According to DD-PBE0 on HSE06 geometries, a Mn_i center in zinc-blende SiGe [F-43m, #216] (an ordered alloy, charge 0, spin 3/2, about C3v symmetry, nucleus: Si with 4 Ge at 2.40 Å, 9.91 Å from the atom with the most spin, mean of 3 alike) (remark: the ground state is unsure; the isotropic part lacks core polarization) has an isotropic ²⁹Si hyperfine coupling a of 2.77 MHz and an axial ²⁹Si hyperfine coupling b (A∥ = a + 2b) of 0.10 MHz.

At the HSE06 hybrid DFT level, a Mn_Hf center in hafnium silicate [I41/amd, #141] (net spin 3 μB at charge 0 and 4 μB at charge -1) shows a transition level above valence band (0/-1) of 1.30 eV and a transition level below conduction band (0/-1) of 5.94 eV.